Computed values

SrAl2Ge2O8 in C2/c by HSE → calculated band gap 5.77 eV